Simulation summary

| Crystal | Space group | Method | γ<sub>surf</sub> [J/m^2] |
|---|---|---|---|
| (0001)-oriented β-ditantalum nitride surface | - | r2SCAN | 2.82 |
| (0001)-oriented palladium thiophosphate surface | P-3m1 | r²SCAN+rVV10 | 0.20 |